With r2SCAN+rVV10, we obtain for PdRb2S4Se2 (P42/m, #84) a formation energy of -0.64 eV/atom.